Calculated properties

crystal, symmetry, method, shear modulus G [GPa], elastic modulus [GPa]
In8BiP7, No. 216, r2SCAN+rVV10, 30, 78
Nb4Fe3, No. 191, DFT (r2SCAN), 82, 210
B2 ScIr, Pm-3m, DFT (r2SCAN), 84, 218
V2CAs, P63/mmc, DFT (r2SCAN), 130, 324
Zr2NiAs2, P63/mmc, DFT (r2SCAN), 73, 189
Cd2SnGeP4, No. 82, r2SCAN+rVV10, 34, 89
Mn2V3O8, No. 12, r2SCAN+U, 48, 131
TlCr3S5, No. 12, DFT (r2SCAN), 36, 88
Ca2NiSi, No. 38, DFT (r2SCAN), 18, 49
Mg3BiSb, No. 156, DFT (r2SCAN), 18, 47
Sr5Al9, No. 166, DFT (r2SCAN), 35, 84
RbK2Ag3P2, No. 166, r2SCAN+rVV10, 15, 39